DFT results

N on O's site in amorphous In-Ga-Zn oxide (In:Ga:Zn = 1:2:1) (at an O site originally bonded to Ga at 1.84 Å, Ga at 1.93 Å, In at 2.10 Å, Zn at 2.30 Å) was studied in r2SCAN (remark: a learned potential made the glass; not checked against measurements, and a related check on crystals missed; one site in one model), where its reaction energy for filling the oxygen vacancy with ½N2 (charge state 0 → -1, Fermi level at the CBM, negative if favorable) equals -0.08 eV and its reaction energy for filling the oxygen vacancy with ½N2 (charge state +2 → -1, Fermi level at the CBM, negative if favorable) equals -0.31 eV.
Within HSE06 (relaxed in HSE06), a-InGaZnO (In:Ga:Zn = 1:3:6) with one O atom replaced by Cl (first shell of the O site before the defect is introduced: Ga at 1.83 Å, Zn at 1.94, 1.94 and 2.40 Å) (remark: a learned potential made the glass; not checked against measurements; one site in one model) is found to have a reaction energy for filling the oxygen vacancy with ½Cl2 (charge state 0 → +1, Fermi level at the CBM, negative if favorable) of -1.04 eV and a reaction energy for filling the oxygen vacancy with ½Cl2 (charge state +2 → +1, Fermi level at the CBM, negative if favorable) of -1.63 eV.
Within HISS, substitutional Cl on the O site in amorphous In-Ga-O (In:Ga = 1:1) (first shell of the O site before the defect is introduced: Ga at 1.83 Å, In at 2.11 and 2.16 Å) (remark: a learned potential made the glass; not checked against measurements; one site in one model) is found to have a reaction energy for filling the oxygen vacancy with ½Cl2 (charge state 0 → +1, Fermi level at the CBM, negative if favorable) of -1.95 eV and a reaction energy for filling the oxygen vacancy with ½Cl2 (charge state +2 → +1, Fermi level at the CBM, negative if favorable) of -3.51 eV.
N_O in a-InGaZnO4 (O site, original bond lengths 1.84 Å (Ga), 1.96 Å (Zn), 2.19 Å (In)) was studied in HSE06 (relaxed in HSE06) (remark: a learned potential made the glass; not checked against measurements, and a related check on crystals missed; one site in one model; includes a lasting rearrangement of the glass), where its reaction energy for filling the oxygen vacancy with ½N2 (charge state 0 → -1, Fermi level at the CBM, negative if favorable) equals 0.13 eV and its reaction energy for filling the oxygen vacancy with ½N2 (charge state +2 → -1, Fermi level at the CBM, negative if favorable) equals 0.71 eV.
substitutional F on the O site in amorphous In-Zn-O (In:Zn = 5:1) (O site originally coordinated by two Zn at 1.86 and 1.98 Å and one In at 2.04 Å) was studied in HISS (remark: a learned potential made the glass; not checked against measurements; one site in one model), where its reaction energy for filling the oxygen vacancy with ½F2 (charge state 0 → +1, Fermi level at the CBM, negative if favorable) equals -3.76 eV and its reaction energy for filling the oxygen vacancy with ½F2 (charge state +2 → +1, Fermi level at the CBM, negative if favorable) equals -4.97 eV.
Within DD-PBE0, substitutional F on the O site in amorphous Ga-Zn-O (Ga:Zn = 5:1) (O site, d(Ga–O) = 1.85, 1.85, 1.89 Å in the defect-free cell) (remark: a learned potential made the glass; not checked against measurements; one site in one model; a lower form of another sort isn't counted) is found to have a reaction energy for filling the oxygen vacancy with ½F2 (charge state 0 → +1, Fermi level at the CBM, negative if favorable) of -2.48 eV and a reaction energy for filling the oxygen vacancy with ½F2 (charge state +2 → +1, Fermi level at the CBM, negative if favorable) of -3.83 eV.
Within HSE06 (relaxed in HSE06), a-InGaZnO (In:Ga:Zn = 1:1:4) with one O atom replaced by N (on a fourfold-coordinated O site with Zn (1.97, 1.97 Å) and In (2.08, 2.48 Å) neighbors in the defect-free host) (remark: a learned potential made the glass; not checked against measurements, and a related check on crystals missed; one site in one model) is found to have a reaction energy for filling the oxygen vacancy with ½N2 (charge state 0 → -1, Fermi level at the CBM, negative if favorable) of 1.01 eV and a reaction energy for filling the oxygen vacancy with ½N2 (charge state +2 → -1, Fermi level at the CBM, negative if favorable) of 0.64 eV.
Within HSE06, a-InGaZnO (In:Ga:Zn = 3:1:2) with one O atom replaced by N (first shell of the O site before the defect is introduced: Ga at 1.95 Å, In at 2.08, 2.19 and 2.27 Å) (remark: a learned potential made the glass; not checked against measurements, and a related check on crystals missed; one site in one model) is found to have a reaction energy for filling the oxygen vacancy with ½N2 (charge state 0 → -1, Fermi level at the CBM, negative if favorable) of 0.88 eV and a reaction energy for filling the oxygen vacancy with ½N2 (charge state +2 → -1, Fermi level at the CBM, negative if favorable) of -0.42 eV.
Within HISS, F on O's site in amorphous In-Ga-Zn oxide (In:Ga:Zn = 2:1:3) (at an O site originally bonded to Ga at 1.78 Å, Zn at 1.88 Å, Zn at 1.97 Å) (remark: a learned potential made the glass; not checked against measurements; one site in one model) is found to have a reaction energy for filling the oxygen vacancy with ½F2 (charge state 0 → +1, Fermi level at the CBM, negative if favorable) of -4.40 eV and a reaction energy for filling the oxygen vacancy with ½F2 (charge state +2 → +1, Fermi level at the CBM, negative if favorable) of -5.48 eV.
Within HSE06 (relaxed in HSE06), a-InGaZnO (In:Ga:Zn = 1:3:2) with one O atom replaced by N (O site, original bond lengths Ga–O 1.79 Å, Zn–O 1.94 and 2.10 Å, In–O 2.41 Å) (remark: a learned potential made the glass; not checked against measurements, and a related check on crystals missed; one site in one model) is found to have a reaction energy for filling the oxygen vacancy with ½N2 (charge state 0 → -1, Fermi level at the CBM, negative if favorable) of 1.02 eV and a reaction energy for filling the oxygen vacancy with ½N2 (charge state +2 → -1, Fermi level at the CBM, negative if favorable) of -0.66 eV.
Within r2SCAN, N on O's site in amorphous In-Ga-Zn oxide (In:Ga:Zn = 1:1:2) (mean over sites) (remark: a learned potential made the glass; not checked against measurements, and a related check on crystals missed) is found to have a reaction energy for filling the oxygen vacancy with ½N2 (charge state 0 → -1, Fermi level at the CBM, negative if favorable) of 0.35 eV and a reaction energy for filling the oxygen vacancy with ½N2 (charge state +2 → -1, Fermi level at the CBM, negative if favorable) of 0.30 eV.
a-InGaZnO (In:Ga:Zn = 2:1:2) with one O atom replaced by N (site average) was studied in HISS (remark: a learned potential made the glass; not checked against measurements, and a related check on crystals missed), where its reaction energy for filling the oxygen vacancy with ½N2 (charge state 0 → -1, Fermi level at the CBM, negative if favorable) equals -0.23 eV and its reaction energy for filling the oxygen vacancy with ½N2 (charge state +2 → -1, Fermi level at the CBM, negative if favorable) equals -0.66 eV.
N on O's site in amorphous Ga-Zn oxide (Ga:Zn = 1:1) (at an O site originally bonded to Ga at 1.80 Å, Zn at 1.85 Å, Zn at 1.96 Å) was studied in r2SCAN (remark: a learned potential made the glass; not checked against measurements, and a related check on crystals missed; one site in one model), where its reaction energy for filling the oxygen vacancy with ½N2 (charge state 0 → -1, Fermi level at the CBM, negative if favorable) equals 0.53 eV and its reaction energy for filling the oxygen vacancy with ½N2 (charge state +2 → -1, Fermi level at the CBM, negative if favorable) equals -0.55 eV.
substitutional Cl on the O site in amorphous Ga-Zn-O (Ga:Zn = 1:2) (first shell of the O site before the defect is introduced: Ga at 1.92 Å, Zn at 1.96, 1.99 and 2.09 Å) was studied in HISS (remark: a learned potential made the glass; not checked against measurements; one site in one model; includes a lasting rearrangement of the glass), where its reaction energy for filling the oxygen vacancy with ½Cl2 (charge state 0 → +1, Fermi level at the CBM, negative if favorable) equals -1.56 eV and its reaction energy for filling the oxygen vacancy with ½Cl2 (charge state +2 → +1, Fermi level at the CBM, negative if favorable) equals -3.00 eV.
Within r2SCAN, substitutional Cl on the O site in amorphous Ga-Zn-O (Ga:Zn = 2:1) (O site, d(Ga–O) = 1.84, 1.86, 1.87 Å in the defect-free cell) (remark: a learned potential made the glass; not checked against measurements; one site in one model) is found to have a reaction energy for filling the oxygen vacancy with ½Cl2 (charge state 0 → +1, Fermi level at the CBM, negative if favorable) of -1.23 eV and a reaction energy for filling the oxygen vacancy with ½Cl2 (charge state +2 → +1, Fermi level at the CBM, negative if favorable) of -2.56 eV.
Within r2SCAN, a-InGaZnO (In:Ga:Zn = 10:1:1) with one O atom replaced by Cl (site average) (remark: a learned potential made the glass; not checked against measurements; the sites that gave a value needn't be typical) is found to have a reaction energy for filling the oxygen vacancy with ½Cl2 (charge state 0 → +1, Fermi level at the CBM, negative if favorable) of -2.17 eV and a reaction energy for filling the oxygen vacancy with ½Cl2 (charge state +2 → +1, Fermi level at the CBM, negative if favorable) of -1.49 eV.
Within r2SCAN, substitutional F on the O site in amorphous In-Ga-O (In:Ga = 1:5) (O site, d(Ga–O) = 1.85, 1.90, 1.91 Å in the defect-free cell) (remark: a learned potential made the glass; not checked against measurements; one site in one model) is found to have a reaction energy for filling the oxygen vacancy with ½F2 (charge state 0 → +1, Fermi level at the CBM, negative if favorable) of -4.12 eV and a reaction energy for filling the oxygen vacancy with ½F2 (charge state +2 → +1, Fermi level at the CBM, negative if favorable) of -4.18 eV.
Within HISS, substitutional Cl on the O site in amorphous Ga-Zn-O (Ga:Zn = 1:5) (O site originally coordinated by two Ga at 1.82 and 1.84 Å and one Zn at 1.98 Å) (remark: a learned potential made the glass; not checked against measurements; one site in one model) is found to have a reaction energy for filling the oxygen vacancy with ½Cl2 (charge state 0 → +1, Fermi level at the CBM, negative if favorable) of -1.51 eV and a reaction energy for filling the oxygen vacancy with ½Cl2 (charge state +2 → +1, Fermi level at the CBM, negative if favorable) of -2.32 eV.
Within HISS, a-InGaZnO (In:Ga:Zn = 5:1:3) with one O atom replaced by N (on a fourfold-coordinated O site with Zn (1.90, 2.10 Å) and In (2.11, 2.15 Å) neighbors in the defect-free host) (remark: a learned potential made the glass; not checked against measurements, and a related check on crystals missed; one site in one model) is found to have a reaction energy for filling the oxygen vacancy with ½N2 (charge state 0 → -1, Fermi level at the CBM, negative if favorable) of 0.29 eV and a reaction energy for filling the oxygen vacancy with ½N2 (charge state +2 → -1, Fermi level at the CBM, negative if favorable) of -0.37 eV.
Within HISS, substitutional N on the O site in amorphous In-Ga-O (In:Ga = 1:2) (first shell of the O site before the defect is introduced: Ga at 1.83 Å, In at 2.06 and 2.15 Å) (remark: a learned potential made the glass; not checked against measurements, and a related check on crystals missed; one site in one model) is found to have a reaction energy for filling the oxygen vacancy with ½N2 (charge state 0 → -1, Fermi level at the CBM, negative if favorable) of -1.05 eV and a reaction energy for filling the oxygen vacancy with ½N2 (charge state +2 → -1, Fermi level at the CBM, negative if favorable) of -2.03 eV.
Within r2SCAN, a-InGaZnO (In:Ga:Zn = 5:1:6) with one O atom replaced by N (at an O site with original bond lengths of 1.94, 1.97 and 2.03 Å (Zn–O) and 2.10 Å (In–O)) (remark: a learned potential made the glass; not checked against measurements, and a related check on crystals missed; one site in one model; in a larger cell the conduction band may take its electrons) is found to have a reaction energy for filling the oxygen vacancy with ½N2 (charge state 0 → -1, Fermi level at the CBM, negative if favorable) of 1.20 eV and a reaction energy for filling the oxygen vacancy with ½N2 (charge state +2 → -1, Fermi level at the CBM, negative if favorable) of 2.27 eV.
F on O's site in amorphous In-Ga-Zn oxide (In:Ga:Zn = 2:1:1) (at an O site originally bonded to Ga at 1.86 Å, Ga at 1.90 Å, In at 2.05 Å) was studied in HSE06 (relaxed in HSE06) (remark: a learned potential made the glass; not checked against measurements; one site in one model), where its reaction energy for filling the oxygen vacancy with ½F2 (charge state 0 → +1, Fermi level at the CBM, negative if favorable) equals -4.24 eV and its reaction energy for filling the oxygen vacancy with ½F2 (charge state +2 → +1, Fermi level at the CBM, negative if favorable) equals -4.25 eV.
Within HSE06, substitutional N on the O site in amorphous In-Zn-O (In:Zn = 1:5) (O site originally coordinated by four Zn atoms at 1.95, 1.96, 1.96 and 2.01 Å) (remark: a learned potential made the glass; not checked against measurements, and a related check on crystals missed; one site in one model) is found to have a reaction energy for filling the oxygen vacancy with ½N2 (charge state 0 → -1, Fermi level at the CBM, negative if favorable) of 0.39 eV and a reaction energy for filling the oxygen vacancy with ½N2 (charge state +2 → -1, Fermi level at the CBM, negative if favorable) of 1.08 eV.
Cl on O's site in amorphous In-Ga-Zn oxide (In:Ga:Zn = 3:1:1) (at an O site originally bonded to In at 2.10 Å, In at 2.18 Å, In at 2.23 Å, In at 2.40 Å) was studied in HSE06 (remark: a learned potential made the glass; not checked against measurements; one site in one model), where its reaction energy for filling the oxygen vacancy with ½Cl2 (charge state 0 → +1, Fermi level at the CBM, negative if favorable) equals -2.57 eV and its reaction energy for filling the oxygen vacancy with ½Cl2 (charge state +2 → +1, Fermi level at the CBM, negative if favorable) equals -2.11 eV.
Within HSE06 (relaxed in HSE06), substitutional N on the O site in amorphous In-Zn-O (In:Zn = 2:1) (on a fourfold-coordinated O site with Zn (2.07, 2.10 Å) and In (2.17, 2.32 Å) neighbors in the defect-free host) (remark: a learned potential made the glass; not checked against measurements, and a related check on crystals missed; one site in one model) is found to have a reaction energy for filling the oxygen vacancy with ½N2 (charge state +2 → -1, Fermi level at the CBM, negative if favorable) of 2.11 eV.
N_O in a-In2O3 (O site, d(In–O) = 2.07, 2.08, 2.14 Å in the defect-free cell) was studied in HISS (remark: a learned potential made the glass; not checked against measurements, and a related check on crystals missed; one site in one model), where its reaction energy for filling the oxygen vacancy with ½N2 (charge state 0 → -1, Fermi level at the CBM, negative if favorable) equals 0.83 eV and its reaction energy for filling the oxygen vacancy with ½N2 (charge state +2 → -1, Fermi level at the CBM, negative if favorable) equals 1.32 eV.
Within HSE06 (relaxed in HSE06), F_O in a-Ga2O3 (O site, d(Ga–O) = 1.86, 1.89, 1.96 Å in the defect-free cell) (remark: a learned potential made the glass; not checked against measurements; one site in one model) is found to have a reaction energy for filling the oxygen vacancy with ½F2 (charge state 0 → +1, Fermi level at the CBM, negative if favorable) of -3.83 eV.
Within HSE06, substitutional N on the O site in amorphous In-Ga-O (In:Ga = 3:1) (arithmetic mean of 4 sites, each with 3 In and 1 Ga adjacent to the replaced O atom) (remark: a learned potential made the glass; not checked against measurements, and a related check on crystals missed; the sites that gave a value needn't be typical) is found to have a reaction energy for filling the oxygen vacancy with ½N2 (charge state 0 → -1, Fermi level at the CBM, negative if favorable) of 0.42 eV.
substitutional N on the O site in amorphous In-Zn-O (In:Zn = 1:2) (at an O site with original bond lengths of 1.92, 1.99 and 2.08 Å (Zn–O) and 2.10 Å (In–O)) was studied in HSE06 (remark: a learned potential made the glass; not checked against measurements, and a related check on crystals missed; one site in one model), where its reaction energy for filling the oxygen vacancy with ½N2 (charge state 0 → -1, Fermi level at the CBM, negative if favorable) equals 1.20 eV and its reaction energy for filling the oxygen vacancy with ½N2 (charge state +2 → -1, Fermi level at the CBM, negative if favorable) equals 1.52 eV.
Within HSE06, a-InGaZnO (In:Ga:Zn = 3:2:1) with one O atom replaced by N (on a fourfold-coordinated O site with Ga (1.85, 1.97 Å) and In (2.25, 2.63 Å) neighbors in the defect-free host) (remark: a learned potential made the glass; not checked against measurements, and a related check on crystals missed; one site in one model; includes a lasting rearrangement of the glass) is found to have a reaction energy for filling the oxygen vacancy with ½N2 (charge state 0 → -1, Fermi level at the CBM, negative if favorable) of -0.37 eV and a reaction energy for filling the oxygen vacancy with ½N2 (charge state +2 → -1, Fermi level at the CBM, negative if favorable) of -0.13 eV.
Within HSE06, substitutional F on the O site in amorphous In-Ga-O (In:Ga = 2:1) (originally four-coordinate O site, 1.85 Å to Ga, 2.17 Å to In, 2.18 Å to In, 2.23 Å to Ga) (remark: a learned potential made the glass; not checked against measurements; one site in one model) is found to have a reaction energy for filling the oxygen vacancy with ½F2 (charge state 0 → +1, Fermi level at the CBM, negative if favorable) of -4.46 eV and a reaction energy for filling the oxygen vacancy with ½F2 (charge state +2 → +1, Fermi level at the CBM, negative if favorable) of -3.78 eV.
a-InGaZnO (In:Ga:Zn = 4:1:1) with one O atom replaced by F (first shell of the O site before the defect is introduced: Ga at 1.82 Å, In at 2.11 and 2.17 Å) was studied in DD-PBE0 (remark: a learned potential made the glass; not checked against measurements; one site in one model), where its reaction energy for filling the oxygen vacancy with ½F2 (charge state 0 → +1, Fermi level at the CBM, negative if favorable) equals -4.50 eV and its reaction energy for filling the oxygen vacancy with ½F2 (charge state +2 → +1, Fermi level at the CBM, negative if favorable) equals -4.33 eV.